compound  symmetry  system  method  remark  result
clean Ru(0001)  -  trichloro(cyclopentadienyl)hafnium adsorbed on a full inhibitor layer of acetic acid (bound by AcOH → C2H3O2* + ½ H2; 7.6 per nm²), 1.57 nm² cell  rev-vdW-DF2//r²SCAN+rVV10  not checked against measurements  adsorption energy for molecular (undissociated) adsorption, negative if favourable -0.37 eV
dehydrated a-SiO2 surface carrying free OH groups (1.4 per nm²) alongside strained, exposed Si atoms  -  C atom (bonded to 3 H and O) of intact adsorbed MeOH, coverage 0.69 per nm²  HSE06 ΔSCF on r²SCAN+rVV10 geometries  its lab check passed, but had no case like this; one small patch, and a learned potential made the glass; the surface is metastable, as it has a lower form  C 1s XPS binding energy referred to the vacuum level of the surface before adsorption and calibrated to a single measured peak 293.83 eV
the aqueous cleavage of the Si-Sn bond of SiF3-SnH3 (a cluster model of SiGeSn) by water  -  3 further explicit waters, in pure water, associative path  ωB97M-V/SMD//B3LYP-D4  this method missed its lab check; the change with temperature is unreliable  largest free energy barrier at 80 °C measured from the reactants or any preceding minimum 64.8 kJ mol⁻¹; decadic logarithm of the Eyring–Polanyi rate per bond in s⁻¹ at 80 °C in neat water 3.3; largest free energy barrier at 160 °C measured from the reactants or any preceding minimum 78.9 kJ mol⁻¹; decadic logarithm of the Eyring–Polanyi rate per bond in s⁻¹ at 160 °C in neat water 3.4
hexagonal MoP  P-6m2  neutral V_P  RPBE on r²SCAN geometries  not checked against measurements  E_f (bulk P reference) 2.80 eV
alpha-Al2O3  -  N_O, neutral, 1 unpaired electron, 1e20 defects/cm³, averaged over directions  PBEsol (partly with r²SCAN force constants) + T-matrix and Boltzmann transport  the same calculation in r2SCAN missed its lab check; leaves out scattering by the defect's spin or reorientation  kL (T = 200 K) 66.8 W/(m·K); kL (T = 400 K) 24.5 W/(m·K); kL (T = 600 K) 15.6 W/(m·K)
the gas-phase dissociative electron attachment e⁻ + SnCl3(O2CH) → SnCl2(O2CH)⁻ (rearranged) + Cl  -  -  r²SCAN-D4//ωB97X-D3(BJ)  not checked against measurements  thermochemical threshold Eth(0 K) -0.41 eV
gaseous NbF2⁺  -  triplet, cation of: niobium difluoride  ωB97X-D3(BJ)  -  ZPE 0.103 eV
reaction H2* → 2 H* on Si-terminated tetragonal MoSi2(112) precovered with 16.9 F per nm²  -  1.24 nm² cell  RPBE//rev-vdW-DF2  the barrier may be too high, as the path starts above the reactants' lowest state; the surface itself rearranges; the layer rearranges into a higher form than its reference, and a lower one may exist; may include a further rebuilding of the surface; the saddle is mainly another motion than the bond's breaking; it binds differently on the clean surface  ΔETS relative to the clean surface (gas-phase reference for both) 0.68 eV
hydroxylated m-HfO2(-111) slab with 2.3 singly coordinated and 2.3 bridge-bonded OH groups per nm² of surface  -  surface Hf atom (bonded to 6 O, and to O of the adsorbate; 1.6 Å below the adsorbate-free surface's top heavy atom) beside intact adsorbed O3, coverage 0.76 per nm²  PBEsol ΔSCF on r²SCAN+rVV10 geometries  its lab check passed, but had no case like this; less sure for a transition metal in a compound  hafnium 4f7/2 core-electron binding energy shift (ΔCEBE) from the same level in the substrate 0.35 eV
Mo substituting for Ni at the (110) twin boundary in MnP-type NiSi  -  2.94 solute atoms per nm²  LAK + Landauer transport  the same calculation in r2SCAN missed its lab check on pure metals' clean boundaries; may not be converged  added area-specific resistance vs. the undoped boundary 0.77 fΩ m²; specific resistance 1.96 fΩ m²; mean electron reflectance 54.0 %; Landauer conductance per unit area 0.2755 ×10¹⁵ S/m²
amorphous indium gallium zinc oxide with an atomic ratio of In:Ga:Zn = 1:3:2  -  Ga atom (bonded to 4 O; 3.63 Å from the defect) at interstitial H (charge +1; as a hydroxyl; nearest metals Ga at 2.3 Å, Zn at 2.4 Å, Ga at 3.3 Å, Zn at 3.3 Å and Zn at 3.4 Å)  LAK on r²SCAN geometries  such values missed their lab check; a learned potential made the glass  ⁷¹Ga quadrupole coupling C_Q (eQV_zz/h) -9.6 MHz
single Bi atom on freestanding pristine monolayer 1T-HfSe2  -  where it lands, in a periodic sheet of 48 atoms  HSE06+rVV10 on r²SCAN+rVV10 geometries  the spin state depends on the k-mesh  highest occupied level relative to vacuum on the atom side -4.60 eV; absolute LUMO level on the vacuum scale, atom side -4.29 eV
4H-SiC  -  Mn_Si, 4H polytype, quasi-cubic (k) Si site, charge +1, 2 unpaired electrons, no free-carrier scattering, averaged over directions  HSE06 (partly with r²SCAN force constants) + T-matrix and Boltzmann transport  the same calculation in r2SCAN missed its lab check on dopants that give free carriers; the defect's scattering is probably a little low; leaves out scattering by the defect's spin or reorientation; from a small supercell, whose images affect the defect strongly  phonon thermal conductivity at 300 K and a defect density of 1 × 10¹⁷ cm⁻³ 471 W/(m·K); lattice thermal conductivity κL (300 K, 1e18 defects/cm³) 462 W/(m·K); lattice thermal conductivity (LTC) with 1 × 10^19 defects/cm^3 at T = 300 K 401 W/(m·K); κph (T = 300 K, N_def = 1 × 10²⁰ cm⁻³) 245 W/(m·K); kL (300 K, defect conc. 1e21 cm⁻³) 109 W/(m·K)
gaseous TeCl(NCO)  -  name: chloro(isocyanato)tellurium  binary-encounter-Bethe (BEB) theory on Hartree-Fock orbitals with an ωB97M-V threshold  not checked against measurements  electron-impact TICS at 70 eV 11.3 Å²; electron-impact TICS at 100 eV 11.0 Å²; electron-impact TICS at 200 eV 8.73 Å²; electron-impact TICS at 500 eV 5.13 Å²; electron-impact TICS at 1000 eV 3.11 Å²
(0001) face of beta-Si3N4 bearing 6.0 NH2 and 6.0 NH species per square nanometre  -  Hf atom (in Cl2Hf; bonded to 2 Cl, and to 4 N of the surface) of the adsorbed product of the step N-H* + N-HfCl3* → (N)2HfCl2* + HCl (earlier: HfCl4 binds at N-H and loses Cl as HCl), coverage 0.67 per nm²  HSE06 ΔSCF on r²SCAN+rVV10 geometries  its lab check passed, but had no case like this; its calibration, in a metal, may not carry over; the product may have lower forms; less sure for a transition metal in a compound  Hf 4f7/2 XPS binding energy referred to the vacuum level of the surface before adsorption and calibrated to a single measured peak 20.07 eV
hydroxylated m-ZrO2(-111) surface (4.5 bridging OH/nm²)  -  reaction [C4H9S]* + Hf(NMe2)4 → NMe2* + [C4H9S]Hf(NMe2)3 (Hf(NMe2)4 = tetrakis(dimethylamido)hafnium) at a full inhibitor layer of butanethiol (bound by BuSH + OH* → C4H9S* + H2O; 3.0 per nm²), 1.33 nm² cell  optB88-vdW//r²SCAN+rVV10  not checked against measurements; in the adsorbed product the ligand only bridges to the surface  reaction energy before product desorption, relative to the separated reactants -0.73 eV
surface-fluorinated bixbyite In2O3(111) (F coverage: 3.4 atoms/nm²)  -  ligand transfer F* + AlCl(CH3)2 → CH3* + AlFCl(CH3), which hands CH3 to a top In atom (originally bonded to 3 O and 3 F), 1.78 nm² cell  r²SCAN+rVV10  -  equilibrium length of the newly formed C-In bond in the optimized product structure 2.20 Å
gas-phase elimination of atomic fluorine from SF2Br⁺ yielding SFBr⁺  -  -  ωB97M-V//ωB97X-D3(BJ)  not checked against measurements  energy change on dissociation at 0 K 3.58 eV
layer of atomic F on the Si-terminated CoSi2(111) surface  -  4.0 F atoms/nm²  BEEF-vdW on rescaled rev-vdW-DF2 geometries  the same calculation in rev-vdW-DF2 missed its lab check on pure metals; the thin clean slab is slightly more stable with its upper planes slid  mean adsorption energy per F atom (F taken from gaseous HF minus ½ H2, negative if exothermic) -1.22 eV
gas-phase dissociative ionization e⁻ + ZrMe(OMe) → Zr(OMe) + CH3⁺ + 2 e⁻  -  -  CCSD(T)//ωB97X-D3(BJ)  not checked against measurements; a ground state's spin is unsure  thermochemical threshold Eth(0 K) 12.42 eV
SiH3CH2CHCH2* → CH2CHCH2* + SiH3* on Si-terminated PtSi(011) (b < a < c)  -  -  harmonic transition-state theory on rev-vdW-DF2  this method missed its lab check on barriers  decadic logarithm of the forward rate coefficient in s⁻¹ at 200 °C 2.3; decadic logarithm of the forward rate coefficient in s⁻¹ at 300 °C 4.2; decadic logarithm of the forward rate coefficient in s⁻¹ at 400 °C 5.6; log10 of the reverse rate constant in s⁻¹ at 300 °C, per site at unit coverages -0.9; log₁₀ of the surface reaction probability per collision from the gas phase at 300 °C -0.2
clean Si(001)-2×1  -  reaction SiHCl3(g) → SiHCl2* + Cl* (dissociative adsorption; the two halves go to the two atoms of one dimer) at whichever two nearby dimer atoms give the lowest path (bare Si and bare Si), 2.36 nm² cell  r²SCAN+rVV10  -  Si-Si bond length of the newly formed bond in the product 2.33 Å; Cl-Si internuclear distance across the new bond in the optimized product structure 2.08 Å
β-ZrF4 (100) surface  -  reaction ZrBr3* + F* + SiBr4(g) → ZrBr4* + SiFBr3(g) at a top Zr atom (originally bonded to 6 F), 1.54 nm² cell  HSE06-D3(BJ)//r²SCAN+rVV10  not checked against measurements; a state may be metastable  ΔE_rxn for the ligand-uptake step 0.43 eV
bimolecular gas-phase addition step HI + WOCl4 → W(OH)Cl4I  -  -  ωB97X-D3(BJ)  -  Hirshfeld atomic charge on tungsten in reactant 1 0.69 e; d(H–I) of the reacting bond in the second reactant 1.61 Å; H-I Mayer BO (reacting bond, reactant 2) 0.99
initially bare InP(110), after adsorbing 4.1 Cl per nm²  -  1.47 nm² cell  HSE06//r²SCAN+rVV10  a rebuilt layer, which a real surface needn't reach; r2SCAN+rVV10 missed its lab check on level shifts  VBM of the upper half of the slab vs. vacuum -6.94 eV; CBM of the slab's upper half vs. vacuum -5.14 eV
amorphous indium gallium zinc oxide with an atomic ratio of In:Ga:Zn = 1:1:4  -  Zn atom (bonded to 4 O; 3.75 Å from the defect) at an O vacancy (charge 0; the missing O was bonded to 4 Zn; nearest metals Zn at 1.7 Å, Zn at 1.9 Å, Zn at 1.9 Å, Zn at 3.0 Å and In at 3.4 Å)  DFT-r2SCAN  such values missed their lab check; a learned potential made the glass  nuclear quadrupole coupling constant C_Q of ⁶⁷Zn 18.4 MHz; ηQ 0.75
amorphous indium gallium zinc oxide with an atomic ratio of In:Ga:Zn = 4:1:1  -  O atom (bonded to 4 In; 3.11 Å from the defect) at an O vacancy (charge +2; the missing O was bonded to 4 In; nearest metals In at 2.2 Å, In at 2.2 Å, In at 2.7 Å, In at 3.4 Å and In at 3.7 Å)  DFT-r2SCAN  such values missed their lab check; a learned potential made the glass; includes a lasting rearrangement of the glass  C_Q(¹⁷O) -1.87 MHz; ηQ 0.77
the gas-phase dissociative ionization e⁻ + TiCl3(acac) → TiCl3 + acac⁺ (rearranged) + 2 e⁻  -  acac: acetylacetonato  ωB97M-V//ωB97X-D3(BJ)  not checked against measurements  thermochemical threshold Eth(0 K) 11.87 eV
amorphous Si3N4 with NH2 and NH site densities of 4.3 and 4.3 nm⁻², respectively, vs. amorphous SiO2 with an OH site density of 4.1 nm⁻²  -  initial uptake of dicarbonyl(cyclopentadienyl)(ethyl)ruthenium with no inhibitor, precursor at 10 Pa  transition-state theory on optB88-vdW//r²SCAN+rVV10 (no better than guessing on published processes)  r2SCAN+rVV10 missed its lab check on sticking probabilities; first steps on ideal surfaces, not a film's selectivity; one patch of a glass that a learned potential made; the slab has a lower form; this approach missed its lab check on selectivity; uptake on SiO2 is rough  decadic logarithm of the uptake rate ratio r(Si3N4)/r(SiO2) at 150 °C -7.4
W(110) with 3.5 I/nm² on the terrace  -  etch step *WI3 + *I → WI4(g) (the W is an adatom, and takes I from the terrace), 1.13 nm² cell  rev-vdW-DF2//r²SCAN+rVV10  not checked against measurements; other bonds change too  surface reaction energy before product desorption 0.27 eV
koutekite (Cu5As2)  -  r2SCAN structure, axes c < a < b  r²SCAN+SOC  -  mean Fermi velocity vF 6.52 ×10⁵ m/s
CH2C(C)CH2* → CH2CCH2* + C* on the Mo/N-terminated β-Mo2N(001) surface  -  -  harmonic transition-state theory on RPBE//rev-vdW-DF2  -  decadic logarithm of the forward rate coefficient in s⁻¹ at 200 °C -6.6; decadic logarithm of the forward rate coefficient in s⁻¹ at 300 °C -3.1; decadic logarithm of the forward rate coefficient in s⁻¹ at 400 °C -0.6; log10 of the reverse rate constant in s⁻¹ at 300 °C, per site at unit coverages -4.6